First-principles data

According to DFT (PBE), AgInY (I4mm) has a density of states within about 0.2 eV of the Fermi energy of 0.789 states/eV per atom, a Fermi velocity averaged over the Fermi surface of 4.119 10⁵ m/s, a G_VRH of 26.33 GPa, an isotropic Young's modulus in the Voigt–Reuss–Hill (VRH) scheme of 69.14 GPa, a c11 of 79.47 GPa and a c12 of 46.21 GPa. At the DFT (PBEsol) level, the (11-20) surface of R8 Sn (R-3) (18.3 Å film, hydrogen-capped) shows a density of states within about 0.2 eV of the Fermi energy of 0.085 states/eV per atom. At the r2SCAN+D4 level, the (100) surface of CaN2 (I4/mmm) (7.1 Å film) shows a density of states within about 0.2 eV of the Fermi energy of 0.391 states/eV per atom. At the DFT (PBEsol) level, the (110) facet of L10 NiPt (P4/mmm) (slab thickness = 3.8 Å) shows a density of states within about 0.2 eV of the Fermi energy of 2.371 states/eV per atom. At the DFT (PBE) level, the (11-20) facet of CHfNTi (R3m) (slab thickness = 4.7 Å) shows a density of states within about 0.2 eV of the Fermi energy of 0.343 states/eV per atom. According to DFT (PBEsol), the (100) facet of C3Hf2Ta (C2/m) (slab thickness = 20.4 Å) (remark: doubtful: the k-mesh, or the interpolation on it, may be too coarse) has a density of states within about 0.2 eV of the Fermi energy of 0.218 states/eV per atom. At the DFT (LDA) level, Cu2HfP2 (P-3m1) shows a density of states within about 0.2 eV of the Fermi energy of 0.130 states/eV per atom. According to DFT (PBEsol), the (110) facet of MgTi (Pm-3m) (slab thickness = 7.1 Å) has a density of states within about 0.2 eV of the Fermi energy of 1.717 states/eV per atom. According to PBE+D3(BJ), a freestanding sheet of As4I3P3 (Cm) (1 layer thick) has a density of states within about 0.2 eV of the Fermi energy of 0.377 states/eV per atom. According to DFT (r2SCAN), the (010) facet of CN2Zr3 (Immm) (slab thickness = 9.2 Å) has a density of states within about 0.2 eV of the Fermi energy of 0.226 states/eV per atom. At the DFT (PBE) level, the (100) surface of ThCr2Si2-type BaPd2As2 (I4/mmm) (6.7 Å film) shows a density of states within about 0.2 eV of the Fermi energy of 0.543 states/eV per atom. At the DFT (r2SCAN) level, the (001) surface of Ta6Mo (C2/m) (21.7 Å film) shows a density of states within about 0.2 eV of the Fermi energy of 1.019 states/eV per atom. At the DFT (LDA) level, the (010) facet of IrPtSi2 (P2_1/m) (slab thickness = 3.5 Å) shows a density of states within about 0.2 eV of the Fermi energy of 0.469 states/eV per atom. According to WC, a (100) film of HfWNi4 (about 8 Å thick ({001} on the underlying tetragonal axes), with Pt for the outermost Ni) has a density of states within about 0.2 eV of the Fermi energy of 0.874 states/eV per atom. According to DFT (PBE), the (100) facet of CdPbTe2 (Pmn2_1) (slab thickness = 6.8 Å) (remark: doubtful) has a density of states within about 0.2 eV of the Fermi energy of 0.222 states/eV per atom. At the vdW-DF-C09 level, VSnO4 (Cmmm) shows a density of states within about 0.2 eV of the Fermi energy of 0.315 states/eV per atom, a spin polarization near EF of 99.97 % and a maximum spin magnetic moment on a single atom of 0.989 μ_B. At the DFT (LDA) level, the (110) facet of B2 RuTi (slab thickness = 10.8 Å) shows a density of states within about 0.2 eV of the Fermi energy of 0.697 states/eV per atom. At the DFT (PBEsol) level, a freestanding sheet of ReSSe (P-3m1) (1 layer thick) shows a density of states within about 0.2 eV of the Fermi energy of 0.535 states/eV per atom. At the DFT (LDA) level, the (010) facet of Co2CrO6Pd3 (C2/m) (slab thickness = 12.8 Å) shows a density of states within about 0.2 eV of the Fermi energy of 0.543 states/eV per atom, a spin polarization near EF of 2.55 % and a maximum spin magnetic moment on a single atom of 2.424 μ_B. According to DFT (PBEsol), a (001) surface slab of CoFe (around 8 Å thick, {110} surface in the parent cubic setting, substitutional Ru on the outermost Fe sites) has a density of states within about 0.2 eV of the Fermi energy of 1.712 states/eV per atom, a spin polarization near EF of -33.45 % and a maximum spin magnetic moment on a single atom of 1.674 μ_B. At the DFT (LDA) level, AgCd (Pm-3m) shows a density of states within about 0.2 eV of the Fermi energy of 0.251 states/eV per atom and a Fermi velocity averaged over the Fermi surface of 15.61 10⁵ m/s. At the DFT (PBE) level, the (100) facet of GeRe2Si (P2_1) (slab thickness = 4.9 Å) shows a density of states within about 0.2 eV of the Fermi energy of 0.744 states/eV per atom. According to DFT (PBEsol), the (10-10) surface of Pd2Si (P-62m) (22.2 Å film) has a density of states within about 0.2 eV of the Fermi energy of 0.207 states/eV per atom. According to DFT (PBE), RuNi2Si6 (Immm) has a density of states within about 0.2 eV of the Fermi energy of 0.236 states/eV per atom. According to DFT (PBE), the (110) surface of NiAg3 (P4/mmm) (8.0 Å film) (remark: doubtful) has a density of states within about 0.2 eV of the Fermi energy of 0.635 states/eV per atom. At the DFT (PBEsol) level, the (11-20) facet of α-CTa2 (slab thickness = 7.7 Å) shows a density of states within about 0.2 eV of the Fermi energy of 0.635 states/eV per atom. According to r2SCAN+D4, the (11-20) surface of LaHg2 (P6/mmm) (5.0 Å film) has a density of states within about 0.2 eV of the Fermi energy of 1.294 states/eV per atom. According to PW91, the (001) facet of TaW2 (Fmmm) (slab thickness = 13.6 Å) has a density of states within about 0.2 eV of the Fermi energy of 0.615 states/eV per atom. At the DFT (PBEsol) level, Nb2WMo2 (R-3m) shows a density of states within about 0.2 eV of the Fermi energy of 0.527 states/eV per atom. According to DFT (PBEsol), SnSi4C3Ge2 (R3m) has a density of states within about 0.2 eV of the Fermi energy of 0.133 states/eV per atom. At the DFT (PBE) level, the (010) facet of MnP-type TeZr (slab thickness = 7.6 Å) shows a density of states within about 0.2 eV of the Fermi energy of 0.679 states/eV per atom. According to DFT (LDA), the (0001) surface of Li3Al2 (R-3m) (9.4 Å film) has a density of states within about 0.2 eV of the Fermi energy of 0.444 states/eV per atom.